Task: estimate the LDA result for an AbA BcB-stacked WSe₂ bilayer at 0° twist (+1% equibiaxial strain, bottom-up stacking notation, uppercase anions) (remark: not checked against measurements).
Answer: Ev vs. top-surface vacuum level -5.179 eV and E_CBM − E_vac (top side) -3.935 eV

Q: What does r²SCAN give for interstitial N in Ir (iridium) (No. 225) (remark: not checked against measurements)?
A: The formation energy relative to the most stable N site is 0.00 eV.

Task: estimate the rev-vdW-DF2 result for the reaction C2H5* → CH3CH* + H* on Ni(111) (remark: not checked against measurements).
Answer: ΔE of reaction with adsorbates at infinite separation -0.27 eV

Task: estimate the HISS result for regular Zn-O bonding site near the all-amorphous interface of Al₂O₃ on InGaZn₄O₇ (0.2 Å into the amorphous Al2O3 from interface 1, total charge 0, reaction: Zn-O + H2 → Zn-H + H-O) (remark: one path at one site in one model; not checked against measurements).
Answer: activation barrier in the forward direction 1.76 eV, barrier height for the reverse reaction 0.42 eV and reaction energy ΔEr (EFS − EIS) 1.34 eV

Task: estimate the RPBE//rev-vdW-DF2 result for the dissociation of adsorbed SiCl₂SiCl₃ into adsorbed SiCl₃ and SiCl₂ on the Si-terminated CoSi₂(111) surface.
Answer: energy barrier for the surface reaction from the adsorbed initial state 0.63 eV

Q: What does scalar-relativistic MP2 give for the Mg + Br system (two neutral atoms in free space) (collision: head-on, energy: CM frame, electronic state: lowest found) (remark: not checked against measurements)?
A: The distance of closest approach at 3000 eV is 0.3121 angstrom.

Task: estimate the PBEsol result for perovskite-phase SrTiO₃ with Ba occupying 1 of the Sr sites in 4 formula units ((001) film clamped to the lattice of SrMoO3, space group Pmm2) (remark: not checked against measurements; for one orientation of the dopants; its symmetry isn't settled).
Answer: ω_min of the optical phonons at Γ (20-atom cell, nonanalytic term excluded) 19 cm-1 and highest optical phonon frequency at q = 0 (20-atom cell, no non-analytical correction) 809 cm-1

Q: What does HSE06-D3(BJ)//r²SCAN+rVV10 give for the reaction O-H* + ZrCl4 → O-ZrCl3* + HCl (first ligand exchange) on amorphous HfO₂ with 6.7 OH/nm² (surface supercell of 1.19 nm²) (remark: not checked against measurements; one patch of a glass that a learned potential made)?
A: The precursor-state adsorption energy before reaction (negative = bound) is -2.95 eV, the reaction energy ΔE, separated reactants → separated products is -1.66 eV, the E(separated products, best site found) − E(separated reactants) is -1.69 eV, the ΔE_rxn from the separated reactants to the adsorbed products, prior to desorption is -1.69 eV and the desorption energy of the gaseous product is 0.03 eV.

Q: What does r²SCAN give for Ir on Ge's site in diamond-cubic Ge (Fd-3m)?
A: The Q_Bader(Ir), q = +1 is -0.67 e, the Q_Bader(Ir), q = 0 is -0.75 e and the Q_Bader(Ir), q = -1 is -0.81 e.

Q: What does r²SCAN give for H interstitial in amorphous Ga-Zn-O (Ga:Zn = 5:1) (q = -1, hydroxyl site: O coordinated by Ga (1.87 Å), Ga (2.03 Å), next O 2.23 Å away from H) (remark: a learned potential made the glass; this method's wavenumbers just missed their lab check)?
A: The ν_O-H (harmonic) is 3644 cm-1, the interatomic distance of the O–H bond is 0.970 angstrom and the net Bader charge of H is 0.60 e.

Q: What does HSE06 on r²SCAN geometries give for an In atom (bonded to 5 O; 3.62 Å from the defect) at an O vacancy (charge +2; the missing O was bonded to 3 In; nearest metals In at 2.2 Å, In at 2.3 Å, In at 2.3 Å, In at 3.6 Å and In at 3.6 Å) in amorphous In-Ga-O with In:Ga = 3:1 (remark: such values missed their lab check, which had only other elements; a learned potential made the glass)?
A: The ¹¹⁵In quadrupolar coupling constant C_Q is 195 MHz.

Task: estimate the RPBE-D3//r²SCAN+rVV10 result for Hf(NEt2)4 adsorbed on Si(100)-(2×1), with one H on each dimer atom (intact molecule, surface coverage 0.42 nm^-2) (remark: not checked against measurements).
Answer: adsorption energy, negative when adsorption is favourable -0.76 eV

Task: estimate the r²SCAN result for an O atom (bonded to 2 In, 1 Ga and 1 Zn; 2.79 Å from the defect) at interstitial H (charge +1; as a hydroxyl; nearest metals Zn at 2.6 Å, In at 2.8 Å, Zn at 2.8 Å, In at 2.9 Å and Ga at 3.0 Å) in non-crystalline In–Ga–Zn oxide with [In]:[Ga]:[Zn] = 5:1:3 (remark: such values missed their lab check; a learned potential made the glass; includes a lasting rearrangement of the glass).
Answer: ¹⁷O quadrupole coupling constant (C_Q) -2.38 MHz and asymmetry ηQ of the quadrupole coupling tensor 0.34

Task: estimate the r²SCAN+rVV10 result for wurtzite AlN with Sc on 50% of the cation sites (stress-free, one quasi-random Al24Sc24N48 cell, lowest unconstrained path found for polarization reversal in 48 formula units) (remark: not checked against measurements; the saddle is unconfirmed).
Answer: switching barrier Eb 12.8 meV per formula unit

Task: estimate the HSE06 on r²SCAN geometries result for an O atom (bonded to 2 In, 1 Ga and 1 Zn; 3.18 Å from the defect) at an O vacancy (charge 0; the missing O was bonded to 2 In and 2 Zn; nearest metals In at 1.7 Å, Zn at 1.9 Å, In at 2.1 Å, Zn at 2.1 Å and Ga at 3.4 Å) in a-InGaZnO₄ at a low density of 5.24 g/cm³ (remark: such values missed their lab check; a learned potential made the glass).
Answer: ¹⁷O quadrupole coupling constant (C_Q) -2.94 MHz

Q: What does r²SCAN give for the Mo(110)/BCC Ta(110) coincidence interface doped with N (minimum-energy interstitial site, Γ = 1/(0.63 nm²), surface cells 9:8, twist θ = 19.5°, strain ε(Ta) = 1.1% and 1.1%) (remark: not checked against measurements; an idealized interface, with no sites tried inside the Ta; an atom of the conductor has entered the other material)?
A: The E_seg relative to an interstitial site in bulk Mo (negative if bound) is -2.20 eV.

Q: What does r²SCAN+rVV10 give for the reaction Si-O + HBr → Si-Br + H-O of one molecule with one Si-O bond in phosphosilicate glass with one P to eight Si (modelled as Si32P4O74) (at one 1.61 Å bond picked as typical, with the attacked Si bonded to 4 O, and the leaving O to 2 Si at an angle of 158° to the bond) (remark: barely checked against measurements; the glass is a bond-switching model; probably about 0.2 eV too low, to judge by coupled cluster on molecules)?
A: The transition-state energy relative to the gas-phase molecule and pristine glass is 1.90 eV and the activation energy Ea from the lowest-energy pre-reaction state at the bond is 2.10 eV.

Task: estimate the transition-state theory on r²SCAN+rVV10 result for the reaction ethanedithiol → C2H5S2* + H* (by S-H scission; ethanedithiol = 1,2-ethanedithiol) on pristine W(110) (10 Pa gas pressure, 1.13 nm² cell) (remark: this method missed its lab check on sticking probabilities; with estimated vibrations).
Answer: log10(net TOF / s⁻¹) at 150 °C, without competing reactions 4.4, log10(net TOF / s⁻¹) at 250 °C, without competing reactions 4.4, log10(net TOF / s⁻¹) at 350 °C, without competing reactions 4.3 and log10(net TOF / s⁻¹) at 450 °C, without competing reactions 4.3

Task: estimate the r²SCAN result for wurtzite ZnO with Be on 4.17% of the cation sites (stress-free, one quasi-random Zn46Be2O48 cell, single domain) (remark: not checked against measurements).
Answer: piezoelectric stress constant e33 1.24 C/m², piezoelectric stress constant e31 -0.63 C/m², piezoelectric stress constant e15 -0.49 C/m² and effective piezoelectric stress coefficient e31,f of a clamped film -1.24 C/m²

Q: What does scalar-relativistic ωB97M-V give for the Y + I system (two neutral atoms in free space) (spin treatment: unrestricted, state: lowest found) (remark: unlike r2SCAN's)?
A: The twice the total spin projection (2S_z) at 1.5 Å is 2 and the twice the total spin projection (2S_z) at 1.6 Å is 0.00.

Task: estimate the rev-vdW-DF2 result for the (111) facet of Rh₂Si (No. 62) (outer planes as cut: Si/Si/Rh/Rh at depths of 0.0/0.2/0.8/1.0 Å, axes: 5.5 × 3.9 × 7.4 Å) (remark: not checked against measurements).
Answer: E_surf (at mid-range chemical potentials) 2.41 J/m^2, E_surf (Si-poor limit) 2.48 J/m^2 and E_surf (Si-rich limit) 2.34 J/m^2

Task: estimate the ωB97X-D3(BJ) result for gaseous SiF3N(CH3)2.
Answer: molecular dipole moment 2.97 D

Task: estimate the r²SCAN + T-matrix and Boltzmann transport result for Pt incorporated on the Si sublattice in beta-trisilicon tetranitride (charge state -4, off-center Pt, free-carrier scattering neglected, defect concentration 1×10²⁰ cm⁻³, directionally averaged) (remark: this method missed its lab check on dopants that give free carriers; the defect's scattering is probably a little low; this method makes the pure crystal's conductivity far too high; a defect's relative effect may be much too large).
Answer: loss of lattice thermal conductivity (LTC) at 300 K 79 %

Task: estimate the r²SCAN result for interstitial F at the (101) twin boundary in MnP-type NiSi (most stable site, one solute atom per 1.01 nm²).
Answer: nearest Si neighbor distance of the F solute 1.74 angstrom, nearest Ni neighbor distance of the F solute 2.00 angstrom, net atomic charge of the F solute (Bader) -0.90 e and Voronoi atomic volume of segregated F 13.7 Å^3

Q: What does r²SCAN on HSE06 geometries give for F incorporated on the O sublattice complexed with F incorporated on the O sublattice in alpha-quartz silicon dioxide (charge +1, spin 1/2, about C1 symmetry, nucleus: O with 2 Si at 1.59 to 1.63 Å, 1.59 Å from the atom with the most spin, the lower in isotropic coupling's size of 2 such) (remark: this charge is never the stable one; in a test radical the isotropic part was over 25% off the all-electron value)?
A: The ¹⁷O isotropic hyperfine coupling constant is -41.3 MHz and the ¹⁷O axial hyperfine parameter b with A∥ = a + 2b is -8.13 MHz.

Task: estimate the rev-vdW-DF2 result for the reaction Ru(dmpd)2(g) + 3 CH3CH2OH(g) → Ru(s) + 3 CH3CHO(g) + 7 C2H4(g) (dmpd: 2,4-dimethylpentadienyl) (remark: this method missed its lab check, putting depositions too far uphill).
Answer: electronic energy change of the reaction, ΔE 5.09 eV, free energy of reaction, ΔGr, at 200 °C and a partial pressure of 1 bar for each gas -0.54 eV, free energy of reaction, ΔGr, at 300 °C and a partial pressure of 1 bar for each gas -1.57 eV and free energy of reaction, ΔGr, at 400 °C and a partial pressure of 1 bar for each gas -2.59 eV

Q: What does r²SCAN+rVV10 give for ZrO₂:Sm (12.5 cat%) in the monoclinic P21/c phase with compensating V_O on 3.12% of sites (stress-free, Zr₂₈Sm₄O₆₂ SQS supercell, one configuration) (remark: not checked against measurements; a more distorted form of the stress-free polar phase is lower)?
A: The relative energy with respect to the ferroelectric Pca2_1 phase is -21.8 meV per formula unit.

Q: What does ωB97M-V//PBE0-D3(BJ) give for the gas-phase reaction HfCl2(NH2)2 → HfCl(NH2)2 + Cl (remark: not checked against measurements)?
A: The bond-breaking enthalpy at 298 K is 520.7 kJ/mol, the reaction Gibbs energy, ΔrG, at T = 298 K and p = 1 bar is 481 kJ/mol, the reaction Gibbs energy, ΔrG, at T = 500 K and p = 1 bar is 454 kJ/mol and the reaction Gibbs energy, ΔrG, at T = 700 K and p = 1 bar is 427 kJ/mol.

Q: What does ωB97M-V/SMD//B3LYP-D4 give for the second transition state in the aqueous cleavage of the Si-O bond of Si(OSiH3)2(CH3)-OSiH3 (a cluster model of a low-k organosilicate) by H3PO4 (3 further explicit waters, etchant at 1 mol/L, associative path; at this point: Si-O breaks and H transfer)?
A: The Si-O Wiberg bond order (bond to the leaving group) is 0.45, the partial charge on the central Si from IAO population analysis is 1.76 e and the IAO charge q(O) of the leaving atom is -0.94 e.

Task: estimate the HSE06 (relaxed in HSE06) result for the N_O defect in a-In-Ga-Zn-O with a cation ratio of In:Ga:Zn = 1:2:1 (at an O site with original bond lengths of 1.84 and 1.87 Å (Ga–O) and 2.33 Å (Zn–O), EF at the CBM, relative to ½N₂ and ½O₂) (remark: a learned potential made the glass; not checked against measurements, and a related check on crystals missed; one site in one model).
Answer: formation energy of the defect in the +1 charge state 5.58 eV, formation energy of the defect in the 0 charge state 4.43 eV and formation energy of the defect in the -1 charge state 3.73 eV

Task: estimate the r²SCAN-D4/SMD//B3LYP-D4 result for the aqueous cleavage of the Si-O bond of SiF3-OSiH3 (a cluster model of SiO2) by F⁻ with NH4⁺ (3 further explicit waters, etchant at 1 mol/L, its parts already together, associative path) (remark: this method missed its lab check; the change with temperature is unreliable).
Answer: per-bond log10 TST rate (rate in s⁻¹) for 1 M preassociated etchant at T = 80 °C 7.3

Q: What does r²SCAN on r²SCAN+rVV10 geometries give for W substituting for Ti at the 180° domain wall on (100) in tetragonal BaTiO₃ (biaxially clamped to SrTiO₃ along a and b, defect charge state +2, located at (0.5, 0.5, 0.5) of the paraelectric parent cell, periodic wall area 65 Å² per defect) (remark: not checked against measurements; uncorrected for its images' field, which can attract the wall)?
A: The energy of attraction between the defect and the domain wall (negative if they repel) is 0.002 eV and the abs(E_domain 1 − E_domain 2) of the defect is 0.000 eV.